First-principles data

crystal	case	functional	remark	result
the reaction Mo((CH3)3CN)2(N(CH3)2)2* → Mo((CH3)3CN)(N(CH3)2)2* + (CH3)3CN* on Mo(110) precovered with 1.7 N(CH3)2 per nm²	1.75 nm² cell	RPBE//rev-vdW-DF2	the reactant is unbound in this method, so this means little	activation barrier from the adsorbed reactant 0.48 eV
reaction Mo((CH3)3CN)2(N(CH3)2)* → Mo((CH3)3CN)(N(CH3)2)* + (CH3)3CN* on Mo/N-terminated β-Mo2N(001)	-	rev-vdW-DF2	this method missed its lab check; the program warned about an electronic state; the barrier may be too low, as DFT didn't follow the whole path	activation barrier from the adsorbed reactant 1.08 eV
dissociation of adsorbed CN into C* and N* on Rh(211)	-	rev-vdW-DF2	this method missed its lab check	activation barrier from the adsorbed reactant 1.61 eV
reaction Rh(acac)(CO)2* → Rh(CO)2* + acac* on Al/Rh-terminated RhAl(110)	acac: acetylacetonate	r2SCAN+rVV10//rev-vdW-DF2	the same calculation in rev-vdW-DF2 missed its lab check; the barrier may be too low, as DFT didn't follow the whole path	activation barrier from the adsorbed reactant 0.47 eV; energy of the transition state relative to the gas-phase reactant -2.74 eV
AlH3F* → AlH2F* + H* on the Al-terminated RuAl(100) surface	-	RPBE//rev-vdW-DF2	-	activation barrier from the adsorbed reactant 0.93 eV
elementary step cyclo[C(CH(CH3)2)CHCHC(CH3)(O)CHCH]* -> cyclo[C(C(CH3)2)CHCHC(CH3)(O)CHCH]* + H* on the Ru(10-11) surface	-	rev-vdW-DF2	this method missed its lab check	activation barrier from the adsorbed reactant 0.19 eV
AlH2Cl(ads) → AlHCl(ads) + H(ads) on the W(110) surface	-	optB88-vdW//rev-vdW-DF2	the same calculation in rev-vdW-DF2 missed its lab check	activation barrier from the adsorbed reactant 0.03 eV; energy of the transition state relative to the gas-phase reactant -3.22 eV
AlHI2* → AlI2* + H* on Al/Co-terminated CoAl(110)	-	RPBE//rev-vdW-DF2	an adsorbate has partly split; only an estimate, as no saddle converged	activation barrier from the adsorbed reactant 0.02 eV
reaction Nb(Cp)* → Nb(cyclo[CCHCHCHCH])* + H* on Si-terminated NbSi2(10-12)	-	optB88-vdW//rev-vdW-DF2	the same calculation in rev-vdW-DF2 missed its lab check; the barrier may be too low, as DFT didn't follow the whole path	activation barrier from the adsorbed reactant 1.66 eV
the reaction BH2Cl* → BHCl* + H* on Ni(111)	-	RPBE//rev-vdW-DF2	-	activation barrier from the adsorbed reactant 0.05 eV; energy of the transition state relative to the gas-phase reactant -1.00 eV
the reaction Co(CH3CH(CH2)NC(CH3)NCH(CH3)CH3)* → Co* + CH3CH(CH2)NC(CH3)NCH(CH3)CH3* on Co/Si-terminated CoSi(100)	-	rev-vdW-DF2	this method missed its lab check; DFT didn't follow the whole path	activation barrier from the adsorbed reactant 1.02 eV
CHCCHO(ads) → CHCCH(ads) + O(ads) on the Cu(111) surface	-	RPBE//rev-vdW-DF2	-	activation barrier from the adsorbed reactant 1.95 eV; energy of the transition state relative to the gas-phase reactant 1.25 eV
elementary step CH3C(CH2)NC(CH3)NC(CH2)CH2* → CH2C(CH2)NC(CH3)NC(CH2)CH2* + H* on the Ni-terminated (100) surface of δ-Ni2Si (axes b < a < c)	-	r2SCAN+rVV10//rev-vdW-DF2	the same calculation in rev-vdW-DF2 missed its lab check	activation barrier from the adsorbed reactant 0.73 eV
the reaction Al(CH3)F* → Al(CH3)* + F* on Al-terminated γ-TiAl(110)	-	rev-vdW-DF2	this method missed its lab check	activation barrier from the adsorbed reactant 0.43 eV
reaction SiN(C(CH3)(NCH3))(CH3)* → Me-amd* + Si* on Si-terminated NiSi2(111)	Me-amd: N,N'-dimethylacetamidinate	optB88-vdW//rev-vdW-DF2	the same calculation in rev-vdW-DF2 missed its lab check	activation barrier from the adsorbed reactant 0.52 eV
the reaction Ta((CH3)3CN)(NH)* → Ta(NH)* + (CH3)3CN* on N-terminated ε-TaN(10-11)	-	RPBE//rev-vdW-DF2	the saddle has no imaginary mode on a rigid slab	activation barrier from the adsorbed reactant 1.48 eV
the reaction SiH2Cl2* → SiHCl2* + H* on Si-terminated TaSi2(10-12)	-	r2SCAN+rVV10//rev-vdW-DF2	the same calculation in rev-vdW-DF2 missed its lab check	activation barrier from the adsorbed reactant 0.06 eV; energy of the transition state relative to the gas-phase reactant -0.85 eV
elementary step Co(CH3C(O)CHC(CH2)O)(ads) → Co(ads) + CH3C(O)CHC(CH2)O(ads) on the Co(0001) surface	-	rev-vdW-DF2	this method missed its lab check	activation barrier from the adsorbed reactant 0.68 eV
reaction SiCl2OCH(CH2N(CH3)2)(CH3)* → dmap* + SiCl2* on Ni/Si-terminated NiSi(010) (axes b < a < c)	dmap: 1-dimethylamino-2-propoxide	rev-vdW-DF2	this method missed its lab check; the surface itself rearranges	activation barrier from the adsorbed reactant 0.61 eV
reaction Mo(CO)* → Mo* + CO* on Si-terminated tetragonal MoSi2(112)	-	r2SCAN+rVV10//rev-vdW-DF2	the same calculation in rev-vdW-DF2 missed its lab check; the top lies below the separated reactants or products	activation barrier from the adsorbed reactant 1.27 eV
the reaction CF2O* → CFO* + F* on Ir(211)	-	r2SCAN+rVV10//rev-vdW-DF2	the same calculation in rev-vdW-DF2 missed its lab check	activation barrier from the adsorbed reactant 0.27 eV; energy of the transition state relative to the gas-phase reactant -1.05 eV
reaction SiCl2F(a) → SiCl2(a) + F(a) on PtSi(011), Si termination, b < a < c axis convention	-	rev-vdW-DF2	this method missed its lab check	activation barrier from the adsorbed reactant 0.62 eV
Al(C2H5)3* → Al(C2H5)2* + C2H5* on Al-terminated Al3Ta(110)	-	optB88-vdW//rev-vdW-DF2	the same calculation in rev-vdW-DF2 missed its lab check; it probably has a faster way to split; an earlier saddle may be higher; the top lies below the separated reactants or products	activation barrier from the adsorbed reactant 0.05 eV; energy of the transition state relative to the gas-phase reactant -1.34 eV
reaction NiH(tmeda)Cl* → Ni(tmeda)Cl* + H* on Al/Ni-terminated NiAl(110)	tmeda: tetramethylethylenediamine	rev-vdW-DF2	this method missed its lab check; further bonds break past the saddle	activation barrier from the adsorbed reactant 0.50 eV